{"compound": "LuGeSbO6", "space_group": "P312", "system": "interstitial H", "method": "the study of a defect (r2SCAN, against HSE06's band edges)", "defect formation energy at mid-gap under the most favorable growth conditions [eV]": 0.08, "defect formation energy of the +1 hydrogen interstitial at the valence band edge with respect to gaseous H₂ [eV]": -2.58}